First-principles data

Formula, Space group, System, measured, Theory, Remark, Result
PtPd2Cu9, P4/mmm, -, -, DFT-r2SCAN, -, cell volume per atom 12.5 A^3/atom
Fe2IrZn, Cmmm, spins 120° spiral, -, DFT-HSE06, doubtful, energy referenced to the calculation started from parallel spins 122.6 meV per Fe atom
Al₆AsP₅, Cm, "+2% strain along [001], no Poisson relaxation", -, HSE06@PBE, -, calculated E_gap 2.19 eV
MnN₃Sr₃, P6₃/m, "+1% biaxial strain in (0001), no Poisson relaxation", -, PBEsol+DMFT, -, largest persistent d-electron local moment in the paramagnet 1.741 μ_B; maximum equal-time d-shell moment 2.313 μ_B; effective mass enhancement 3.068
Cr₂V₅Zr, I4/mmm, -, -, r2SCAN+rVV10, -, "near-Fermi-level density of states (DOS, window half-width ≈ 0.2 eV) 1.542 states/eV per atom"
CdPd₅Zn₂, I4/mmm, -, -, DFT-r2SCAN, -, cell volume per atom 15.1 A^3/atom
Al₆Fe₅, Immm, "+1% biaxial strain in (010), no Poisson relaxation", -, DFT-r2SCAN, -, total magnetic moment per atom 0.71 μB/atom
AsGa₂In₂P₃, Pm, -, -, DFT-PBEsol, -, cell volume per atom 23.4 A^3/atom
RbMg4PAs2, P4/mmm, on the lattice of CsMg4PAs2, -, DFT-PBEsol, -, bulk modulus B 25 GPa
MgPt4PdSb, P4/mmm, -, -, MACE-MPA-0 (machine-learned potential), -, bulk modulus B 159 GPa
Na2SeS, P63mc, +0.8% biaxial strain in the (10-10) plane, -, GLLB-SC, -, hole effective mass mh* harmonically averaged over directions 1.086 mₑ
C6F8O4, P-1, -, -, GLLB-SC, -, calculated minimum direct band gap 5.078 eV
gallium monoselenide, I4/mmm, -, GaSe (phase not stated): formation enthalpy = -38 kcal/mol (298 K), DFT (LDA), -, enthalpy of formation -0.41 eV per atom
CoIr₃, Pm-3m, -1.2% equibiaxial strain in (001), -, r2SCAN+rVV10, -, "near-Fermi-level density of states (DOS, window half-width ≈ 0.2 eV) 1.333 states/eV per atom; average vF 4.205 10⁵ m/s; strain energy per atom 7.681 meV per atom; half-trace of the in-plane stress tensor (compression negative) -7.735 GPa"
CrSbO4, Cmmm, -, -, SCAN, -, cell volume per atom 10.8 A^3/atom
SnSeO, P31, "+1% biaxial strain in the (0001) plane, other dimensions held", -, DFT-r2SCAN, -, hole effective mass mh* harmonically averaged over directions 1.399 mₑ; strain energy per atom 0.436 meV per atom; half-trace of the in-plane stress tensor (compression negative) 0.431 GPa
S₃Sc₂Se₃Zr₂, Pm, -, -, DFT-PBEsol, doubtful, "near-Fermi-level density of states (DOS, window half-width ≈ 0.2 eV) 0.271 states/eV per atom"
K2LaReN4, I-4, -, -, PET-OMat-S (machine-learned potential), doubtful: it relaxed to a cell whose proportions differ from the given one's by over 8%, elastic stiffness constant C44 18.57 GPa; VRH Poisson's ratio 0.350; polycrystalline longitudinal sound velocity 3.635 km s⁻¹; polycrystalline shear wave velocity 1.746 km s⁻¹; elastic-constant Debye temperature TD 211.2 K
Na₂PdS₂, Cmc2₁, -, -, vdW-DF3-opt1, doubtful: it includes the strain energy of another functional's geometry, enthalpy of formation -0.94 eV per atom
Cd₂SSe, R-3m, under +4.5% shear between [1-100] and [11-20], -, rev-vdW-DF2, -, strain energy per atom 4.005 meV per atom; shear component of the stress tensor 1.372 GPa
AuNi₃, P6₃/mmc, -, "Ni0.75Au0.25 (alloy, Fm-3m): saturation moment per atom = 0.32 μB (quenched solid solution, from saturation magnetisation extrapolated to 0 K)", LDA (VWN), -, total magnetic moment per atom 0.38 μB/atom
lithium metatantalate, P4/mbm, -, -, DFT-PBEsol, -, relative total energy (Cmcm phase taken as zero) -100.0 meV per atom
CdK₂O₄Ti, I-4, -, -, DFT-HSE06, doubtful: it relaxed to a cell whose proportions differ from the given one's by over 8%, calculated minimum direct band gap 4.822 eV; Hill shear modulus 15.20 GPa; polycrystalline Young's modulus (Hill) 41.23 GPa; elastic stiffness constant C11 96.78 GPa; elastic stiffness constant C12 34.27 GPa; elastic stiffness constant C13 46.65 GPa
F₁₀Na₄TiV, C2/m, -, -, MACE-MPA-0 (machine-learned potential), -, Hill shear modulus 18.93 GPa; polycrystalline Young's modulus (Hill) 48.29 GPa; VRH Poisson's ratio 0.276; polycrystalline longitudinal sound velocity 4.767 km s⁻¹; polycrystalline shear wave velocity 2.654 km s⁻¹; elastic-constant Debye temperature TD 359.1 K